Compound; Theory; Remark; Result; experiment
LaScO3/Sr0.5Pb0.5ZrO3 on Sr0.5Pb0.5ZrO3(001); a dielectric-dependent hybrid + spin-orbit coupling; this method failed a lab check: barrier for electrons; barrier height for electrons going from LaScO3 to Sr0.5Pb0.5ZrO3 -1.052 eV; -
Ba0.5Pb0.5Hf0.25Sn0.75O3/Sr0.5Pb0.5ZrO3 heterojunction on Ba0.5Pb0.5Hf0.25Sn0.75O3(001); a dielectric-dependent hybrid + spin-orbit coupling; this method failed a lab check: barrier for electrons; barrier height for electrons going from Ba0.5Pb0.5Hf0.25Sn0.75O3 to Sr0.5Pb0.5ZrO3 0.863 eV; -
AlAs0.5Sb0.5/In0.4375Ga0.5625As heterojunction on In0.4375Ga0.5625As(001); HSE06 + spin-orbit coupling; -; "barrier height for electrons going from AlAs0.5Sb0.5 to In0.4375Ga0.5625As -0.793 eV; barrier height for holes going from AlAs0.5Sb0.5 to In0.4375Ga0.5625As -0.001 eV; computed band gap Eg of AlAs0.5Sb0.5 1.504 eV; computed band gap Eg of In0.4375Ga0.5625As 0.710 eV"; -
KNbO3/CaHf0.25Ti0.75O3 on SrTiO3(001); a dielectric-dependent hybrid + spin-orbit coupling; this method failed a lab check: barrier for electrons; barrier height for electrons going from KNbO3 to CaHf0.25Ti0.75O3 1.044 eV; -
Zn0.75Cd0.25Te/MgSe0.8125Te0.1875 heterojunction on GaSb(001); HSE06 + spin-orbit coupling; -; "barrier height for electrons going from Zn0.75Cd0.25Te to MgSe0.8125Te0.1875 -0.045 eV; barrier height for holes going from Zn0.75Cd0.25Te to MgSe0.8125Te0.1875 1.281 eV; computed band gap Eg of Zn0.75Cd0.25Te 1.725 eV; computed band gap Eg of MgSe0.8125Te0.1875 2.961 eV"; -
β-Al0.5Ga1.5O3/β-Al0.25In0.25Ga1.5O3 on β-Ga2O3(−201); a dielectric-dependent hybrid + spin-orbit coupling; -; "barrier height for electrons going from β-Al0.5Ga1.5O3 to β-Al0.25In0.25Ga1.5O3 -0.257 eV; computed band gap Eg of β-Al0.5Ga1.5O3 5.409 eV; computed band gap Eg of β-Al0.25In0.25Ga1.5O3 5.051 eV"; -
Sr0.5Pb0.5HfO3/SrZr0.5Hf0.5O3 heterojunction on SrZr0.5Hf0.5O3(001); a dielectric-dependent hybrid + spin-orbit coupling; this method failed a lab check: barrier for electrons; barrier height for electrons going from Sr0.5Pb0.5HfO3 to SrZr0.5Hf0.5O3 0.682 eV; -
Al0.125Ga0.875P/In0.0625Ga0.9375P heterojunction on GaP(001); HSE06 + spin-orbit coupling; -; "barrier height for electrons going from Al0.125Ga0.875P to In0.0625Ga0.9375P 0.041 eV; barrier height for holes going from Al0.125Ga0.875P to In0.0625Ga0.9375P -0.111 eV; computed band gap Eg of Al0.125Ga0.875P 2.230 eV; computed band gap Eg of In0.0625Ga0.9375P 2.161 eV"; -
ZnTe/InAs on InAs(110); HSE06 + spin-orbit coupling; this method failed a lab check: barrier for electrons; barrier height for electrons going from ZnTe to InAs -1.567 eV; -
MgS0.5Se0.5/Hg0.375Zn0.0625Mg0.5625Se heterojunction on InP(001); HSE06 + spin-orbit coupling; -; "barrier height for electrons going from MgS0.5Se0.5 to Hg0.375Zn0.0625Mg0.5625Se -1.248 eV; barrier height for holes going from MgS0.5Se0.5 to Hg0.375Zn0.0625Mg0.5625Se -0.879 eV; computed band gap Eg of MgS0.5Se0.5 3.788 eV; computed band gap Eg of Hg0.375Zn0.0625Mg0.5625Se 1.662 eV"; -
InAs0.0625P0.9375/In0.5Ga0.5As heterojunction on InAs0.0625P0.9375(001); HSE06 + spin-orbit coupling; -; "barrier height for electrons going from InAs0.0625P0.9375 to In0.5Ga0.5As -0.269 eV; barrier height for holes going from InAs0.0625P0.9375 to In0.5Ga0.5As -0.408 eV; computed band gap Eg of InAs0.0625P0.9375 1.305 eV; computed band gap Eg of In0.5Ga0.5As 0.628 eV"; -
In0.6875Al0.3125As0.9375P0.0625/In0.875Al0.125P heterojunction on InP(001); HSE06 + spin-orbit coupling; -; "barrier height for electrons going from In0.6875Al0.3125As0.9375P0.0625 to In0.875Al0.125P 0.177 eV; barrier height for holes going from In0.6875Al0.3125As0.9375P0.0625 to In0.875Al0.125P 0.331 eV; computed band gap Eg of In0.6875Al0.3125As0.9375P0.0625 1.065 eV; computed band gap Eg of In0.875Al0.125P 1.573 eV"; -
In0.375Ga0.625P/In0.3125Al0.6875As0.4375P0.5625 heterojunction on GaAs(001); HSE06 + spin-orbit coupling; -; "barrier height for electrons going from In0.375Ga0.625P to In0.3125Al0.6875As0.4375P0.5625 -0.047 eV; barrier height for holes going from In0.375Ga0.625P to In0.3125Al0.6875As0.4375P0.5625 0.129 eV; computed band gap Eg of In0.375Ga0.625P 1.951 eV; computed band gap Eg of In0.3125Al0.6875As0.4375P0.5625 2.034 eV"; -
BaSnO3/SrHfO3 heterojunction on NdScO3(001); a dielectric-dependent hybrid + spin-orbit coupling; this method failed a lab check: barrier for electrons; barrier height for electrons going from BaSnO3 to SrHfO3 2.863 eV; -
ZnTe/CdSe heterojunction on ZnTe(001); HSE06 + spin-orbit coupling; -; "barrier height for electrons going from ZnTe to CdSe -1.377 eV; barrier height for holes going from ZnTe to CdSe 0.770 eV; computed band gap Eg of ZnTe 1.989 eV; computed band gap Eg of CdSe 1.381 eV"; the interface of ZnTe with CdSe: conduction band offset = 1.35 eV (ZnTe's edge is the higher, film), valence band offset = 0.64 eV (ZnTe's edge is the higher, film)
GaAs/GaAs0.5625P0.4375 heterojunction on GaAs(110); HSE06 + spin-orbit coupling; -; "barrier height for electrons going from GaAs to GaAs0.5625P0.4375 0.141 eV; barrier height for holes going from GaAs to GaAs0.5625P0.4375 0.146 eV; computed band gap Eg of GaAs 1.304 eV; computed band gap Eg of GaAs0.5625P0.4375 1.591 eV"; -
Al0.5Ga0.5As0.75P0.25/AlAs heterojunction on GaAs(110); HSE06 + spin-orbit coupling; -; "barrier height for electrons going from Al0.5Ga0.5As0.75P0.25 to AlAs -0.194 eV; barrier height for holes going from Al0.5Ga0.5As0.75P0.25 to AlAs 0.200 eV; computed band gap Eg of Al0.5Ga0.5As0.75P0.25 1.962 eV; computed band gap Eg of AlAs 1.969 eV"; -
Al0.875Ga0.125Sb/In0.8125Ga0.1875As heterojunction on GaSb(001); HSE06 + spin-orbit coupling; -; "barrier height for electrons going from Al0.875Ga0.125Sb to In0.8125Ga0.1875As -1.340 eV; barrier height for holes going from Al0.875Ga0.125Sb to In0.8125Ga0.1875As 0.168 eV; computed band gap Eg of Al0.875Ga0.125Sb 1.394 eV; computed band gap Eg of In0.8125Ga0.1875As 0.221 eV"; -
Al0.1875Ga0.8125N/Al0.375Ga0.625N heterojunction on Al0.25Ga0.75N(0001); HSE06 + spin-orbit coupling; -; "barrier height for electrons going from Al0.1875Ga0.8125N to Al0.375Ga0.625N 0.224 eV; computed band gap Eg of Al0.1875Ga0.8125N 3.612 eV; computed band gap Eg of Al0.375Ga0.625N 3.985 eV"; -
NaSbO3/Ba0.5Pb0.5Zr0.25Ge0.75O3 on LSAT(001); a dielectric-dependent hybrid + spin-orbit coupling; this method failed a lab check: barrier for electrons; barrier height for electrons going from NaSbO3 to Ba0.5Pb0.5Zr0.25Ge0.75O3 1.381 eV; -
Si0.875Ge0.03125Sn0.09375/Si0.28125Ge0.71875 heterojunction on Ge(001); HSE06 + spin-orbit coupling; -; "barrier height for electrons going from Si0.875Ge0.03125Sn0.09375 to Si0.28125Ge0.71875 0.434 eV; barrier height for holes going from Si0.875Ge0.03125Sn0.09375 to Si0.28125Ge0.71875 -0.242 eV; computed band gap Eg of Si0.875Ge0.03125Sn0.09375 0.582 eV; computed band gap Eg of Si0.28125Ge0.71875 0.774 eV"; -
GaAs0.375P0.625/Al0.5625Ga0.4375As0.0625P0.9375 heterojunction on GaP(001); HSE06 + spin-orbit coupling; -; "barrier height for electrons going from GaAs0.375P0.625 to Al0.5625Ga0.4375As0.0625P0.9375 -0.324 eV; barrier height for holes going from GaAs0.375P0.625 to Al0.5625Ga0.4375As0.0625P0.9375 0.579 eV; computed band gap Eg of GaAs0.375P0.625 1.890 eV; computed band gap Eg of Al0.5625Ga0.4375As0.0625P0.9375 2.145 eV"; -
Zn0.375Cd0.625Se/Hg0.25Zn0.75S0.0625Se0.9375 heterojunction on InP(001); HSE06 + spin-orbit coupling; -; "barrier height for electrons going from Zn0.375Cd0.625Se to Hg0.25Zn0.75S0.0625Se0.9375 -0.053 eV; barrier height for holes going from Zn0.375Cd0.625Se to Hg0.25Zn0.75S0.0625Se0.9375 -0.184 eV; computed band gap Eg of Zn0.375Cd0.625Se 1.618 eV; computed band gap Eg of Hg0.25Zn0.75S0.0625Se0.9375 1.381 eV"; -
Al0.875Ga0.125N/AlN heterojunction on AlN(10−10); HSE06 + spin-orbit coupling; -; "barrier height for electrons going from Al0.875Ga0.125N to AlN 0.234 eV; computed band gap Eg of Al0.875Ga0.125N 5.297 eV; computed band gap Eg of AlN 5.635 eV"; -